Formula  Symmetry  System  Theory  Remark  Result
sapphire (aluminum(III) oxide)  -  La_Al–Zn_Al pair, ground-state configuration in each charge state  DFT-r2SCAN  the supercell may bias an open shell's anisotropy; not checked against measurements  dE_f/dε for biaxial strain in the (001) plane, tension positive, q = 0 -695 meV/%; dE_f/dε for uniaxial stress ∥ [100] (ε > 0 in tension, q = 0, min. over orientations) -294 meV/%; strain sensitivity of the defect formation energy under [100] uniaxial tensile stress, signed maximum over orientations (q = 0) -211 meV/%
bixbyite In2O3  Ia-3  Sn on In's site next to Zn on In's site, charge +1, spin 1/2, on the In site with 6 O at a mean 2.19 Å and the In site with 6 O at a mean 2.19 Å, about C1 symmetry, nucleus: In with 6 O at 2.15 to 2.19 Å, 2.17 Å from the atom with the most spin  DD-PBE0 on HSE06 geometries  a lower, rearranged state exists  indium-115 quadrupole coupling constant eQV_zz/h -105 MHz; spin density integrated over the atom's Voronoi cell -0.009 electrons
cyclo-C(CH2CH3)CH2CH2CH2CH adsorbed on Ir(100)  -  -  detailed balance with unit sticking on r2SCAN+rVV10//rev-vdW-DF2  the same calculation in rev-vdW-DF2 missed its lab check on binding energies  log10 of the thermal desorption rate constant k_des in s⁻¹ at 200 °C -5.0; log10 of the thermal desorption rate constant k_des in s⁻¹ at 300 °C -0.9; log10 of the thermal desorption rate constant k_des in s⁻¹ at 400 °C 1.9
titanium(III) nitride  Fm-3m  Be_Ti center, chemical potentials bounded by the elemental phases or spontaneous vacancy formation, competing compounds not considered  PBEsol on r2SCAN geometries  not checked against measurements  defect formation energy of dissolved Be, Ti-rich chemical potentials, bulk Be reference 1.69 eV; defect formation energy of dissolved Be, N-rich chemical potentials, bulk Be reference -0.85 eV
Ru/Pt(111) (single Ru adatom, 0.25 ML N)  -  -  DFT-PBEsol  not checked against measurements; the adatom is metastable, as it's lower once it enters or rearranges the surface; it may sink or react before it hops; the added element's arrangement is assumed  minimum activation energy for surface diffusion by hopping 0.642 eV
ferroelectric strontium bismuth tantalum oxide  -  Ba_Ta center  DFT-HSE06  -  nearest-neighbour distance dNN of Ba (neighbour: O), charge +1 2.45 Å; Δr(Ba) from the lattice site, q = +1 1.15 Å; nearest-neighbour distance dNN of Ba (neighbour: O), charge -1 2.40 Å; Δr(Ba) from the lattice site, q = -1 1.04 Å; nearest-neighbour distance dNN of Ba (neighbour: O), charge -3 2.39 Å; Δr(Ba) from the lattice site, q = -3 0.62 Å
Nb_6 on α-cristobalite SiO2(101) with 4.9 F/nm²  -  before reaction with the surface  DFT-PBEsol  the same calculation in r2SCAN+rVV10 missed its lab check; may include a change of the surface itself; rests on an intact structure that is metastable against reacting with the surface  relative energy of the upright or heaped isomer with respect to the flat-lying isomer -3.27 eV
the aqueous oxidation of the Si-Si bond of Si(NH2)3-SiH3 (a cluster model of silicon-rich nitride) by HO2⁻  -  3 further explicit waters, etchant at 1 mol/L, multistep oxidation  r2SCAN-D4/SMD//B3LYP-D4  this method missed its lab check  Gibbs free energy of the reactant complex relative to the separated reactants at 25 °C 10.7 kJ/mol; ΔG_TS1 relative to the sum of the isolated reactants (Si–O bond making, T = 25 °C) 35.7 kJ/mol; G(adduct intermediate) − G(separated reactants) at 25 °C 13.9 kJ/mol; G(TS2) − G(separated reactants) at 25 °C (TS2: Si–O formation, Si–Si and O–O cleavage) -1.5 kJ/mol; G(product complex) − G(separated reactants) at 25 °C -540.7 kJ/mol
beta-gallium sesquioxide  C2/m  vanadium on the Ga site, Ga site type: 6 × O at mean 2.00 Å, spin polarization 0 μB at q = +2 and 1 μB at q = +1, metastable minimum used for q = +2  r2SCAN + one-dimensional multiphonon theory with HSE06 coupling  from an extrapolated curve; other routes probably dominate; depends on where the coupling is taken; such values missed their lab check badly, and real capture can be far faster  electron capture cross section by direct multiphonon emission at room temperature for the defect in charge state +2 7.5e-20 cm²
HfO2  Pca21  Si on Hf's site next to interstitial O, charge -1, spin 1/2, about C1 symmetry, nucleus: O with 1 Si at 1.76 Å, 1 O at 1.98 Å and 2 Hf at 2.13 to 2.26 Å, part of the defect and with the most spin  DFT-HSE06  this charge is never the stable one; the electron may be partly the host's own  Fermi contact hyperfine coupling a_iso of ¹⁷O -72.5 MHz; A_dip(¹⁷O) (A∥ = A_iso + 2A_dip) -82.3 MHz; spin density integrated over the atom's Voronoi cell 0.482 electrons; s-orbital spin population in the atom's PAW sphere 0.012 electrons; PAW-sphere p spin population of the atom 0.422 electrons
a-In-Zn-O (cation ratio In:Zn = 1:3)  -  O atom (bonded to 1 In and 3 Zn; 2.91 Å from the defect) (the higher in coupling of 2 such) at an O vacancy holding two H (charge 0; as two H on metals; the missing O was bonded to 4 Zn; nearest metals Zn at 1.7 Å, Zn at 2.0 Å, Zn at 2.5 Å, Zn at 3.1 Å and Zn at 3.4 Å)  HSE06 on r2SCAN geometries  such values missed their lab check; a learned potential made the glass; includes a lasting rearrangement of the glass  nuclear quadrupole coupling constant C_Q of ¹⁷O 2.30 MHz
(2×1) Si(100) with one fluorine atom chemisorbed on each atom of the surface dimers  -  etch step (*Si)2(*SiF)SiF + Cl2(g) → (*Si)2SiClF + *SiClF (Cl2 breaking the Si-Si dimer bond), in-plane cell area of 1.18 nm²  r2SCAN+rVV10  this method missed its lab check on barriers; a lower path may exist; for an etchant aimed at that atom, though a free one may go elsewhere; the molecule's second half may instead land elsewhere or escape  reverse barrier height 3.92 eV
baddeleyite (zirconium(IV) oxide)  -  Cl_O–Ga_Zr pair, charge +1, spin 1/2, on the O site with 3 Zr at a mean 2.09 Å, about C1 symmetry, nucleus: O with 2 Zr at 2.05 to 2.11 Å and 1 O at 2.26 Å, with the most spin  r2SCAN on HSE06 geometries  this charge is never the stable one  ¹⁷O quadrupole coupling constant -10.1 MHz; spin density integrated over the atom's Voronoi cell 0.593 electrons
hydroxylated hexagonal La2O3(0001) surface with 10.0 OH/nm²  -  band of the O-H stretch of hydrogen-bonded OH bonded to three La (one mode per cell) at the reacting site after the step O-H* + MoO2Cl2 → O-MoO2Cl* + HCl, simulation cell of 1.2 nm²  DFT-PBEsol  such values missed their lab check in r2SCAN+rVV10; one of several forms of this termination; the product may have lower forms  harmonic frequency 3540 cm⁻¹
Si-Cl cleavage in Si(SiH3)3-Cl by F⁻ (halogen-etched Si cluster model, aqueous)  -  1 extra explicit H2O, etchant concentration 1 mol/L, stepwise via adduct  ωB97M-V/SMD//B3LYP-D4  this method missed its lab check; rough, as its top isn't a saddle; with so few waters the barrier may be far off  activation free energy at 25 °C (largest rise from the reactants or any earlier minimum) 22.3 kJ/mol; log10(k_Eyring/s⁻¹) per bond at 25 °C with 1 mol/L etchant 8.9; decimal logarithm of the second-order Eyring rate coefficient per bond in dm³ mol⁻¹ s⁻¹ at 25 °C and infinite dilution 8.9
bixbyite yttrium sesquioxide  -  Va_O–Va_Y pair, charge 0, spin 1/2, on the Y site with 6 O at a mean 2.28 Å, about C1 symmetry, nucleus: O with 3 Y at 2.12 to 2.22 Å, 3.28 Å from the atom with the most spin  DFT-HSE06  this charge is never the stable one  ¹⁷O A-tensor eigenvalue of smallest magnitude 0.59 MHz; ¹⁷O HFC principal value Aii (second largest in magnitude) 0.82 MHz; ¹⁷O principal hyperfine coupling constant (largest in magnitude) -9.66 MHz; A_iso^core(¹⁷O) 2.92 MHz
first activated complex formed as H3PO4 splits the silicon–oxygen bond of Si(OH)F2-OSiH3 (a cluster mimicking SiO2) in aqueous solution  -  2 further explicit waters, etchant at 1 mol/L, associative path; at this point: Si-O forms  B3LYP-D4/C-PCM  -  length of the Si–O bond to the leaving group 1.621 Å; abs(ν_imag) 119 cm⁻¹; interatomic distance r(Si-O) for the developing bond 2.194 Å; angle between the incoming and leaving groups at the reaction center 83 °
clean GaP(110) surface  -  etch step CF3I(g) → CF2 (on 1 Ga) + F (on 1 Ga) + I (on 1 P) (CF3I breaking its C-I bond), cell area 1.25 nm²  r2SCAN+rVV10  -  zero-point energy contribution to the activation energy from the adsorbed state -0.08 eV; zero-point energy correction to the transition-state energy, relative to the separated reactants -0.07 eV; ZPE correction to the adsorption energy before reaction 0.01 eV; ZPVE correction to ΔE_rxn (product relative to separated reactants) -0.04 eV
Ge(100)-(2×1) with 0.5 ML OH and 0.5 ML H, one of each per dimer, every OH on the same side of the dimer row  -  reaction O-H* + Sn(NMe2)4 → O-Sn(NMe2)3* + HNMe2 (first ligand exchange), surface supercell of 1.28 nm²  r2SCAN+rVV10  -  transition-state interatomic distance of the H–N bond made in the reaction 1.37 Å; transition-state interatomic distance of the Sn–O bond made in the reaction 2.42 Å; TS bond length of the O–H bond that is cleaved 1.14 Å; TS bond length of the Sn–N bond that is cleaved 2.14 Å; νi(TS), lower bound 406 cm⁻¹
oxygen vacancy (V_O) in amorphous gallium tin oxide with Ga:Sn = 1:1  -  averaged over sites  DFT-HSE06  a learned potential made the glass; not checked against measurements; the RPA puts such levels lower in energy; some of its traps are shallow in r2SCAN, and may ionise in a larger cell; at some sites another trap is over 1 eV lower  transition level (2+/0) below Ec -0.06 eV; E_CBM − ε(+2/0), with any energy-lowering hop made in each charge state -0.16 eV; ε(+2/0) below the CBM, with both charge states at the same site 0.16 eV
LaCl3(10-10)  -  reaction La* + en(g) → La(en)* (en = ethylenediamine) at a top La atom (originally bonded to 8 Cl), 1.96 nm² cell  rev-vdW-DF2//r2SCAN+rVV10  not checked against measurements  ligand uptake energy (negative = exothermic) -1.81 eV
an O vacancy with added 2 H near the interface of SiO2 on the polar faces of 4H-SiC (model 3)  -  0.8 Å into the amorphous SiO2 from interface 1, the Si face, (0001), of 4H-SiC against SiO2  DFT-HSE06  one site in one model; the carrier is trapped on other atoms nearby; not checked against measurements  total binding energy with respect to 2 isolated H atoms (positive = stable), with the charge state held at -1 4.93 eV
gallium monoarsenide  F-43m  undissociated screw dislocation, Burgers vector 1/2⟨110⟩, line along ⟨110⟩, core structure: shuffle set, in the middle of a six-membered ring, dipole array with cores 20 Å apart  DFT-r2SCAN  not checked against measurements  core energy for a core radius of one Burgers vector 0.451 eV/Å; dislocation energy per unit length, including core and elastic contributions 0.838 eV/Å; Kb²/4π 0.358 eV/Å; excess volume per unit length of dislocation line 1.5 Å³/Å
HfF4(100)  -  ligand transfer F* + TiCl4 → Cl* + TiFCl3, which hands Cl to a top Hf atom (originally bonded to 6 F; already with 2 Cl in place of as many F), cell area 1.52 nm²  ωB97M-V//r2SCAN+rVV10  not checked against measurements; other bonds change too  overall reaction energy, separated reactants to separated products 0.47 eV; reaction energy to the adsorbed products, referenced to the separated reactants, excluding desorption -0.66 eV; desorption energy (E_des) of the gas-phase product 1.13 eV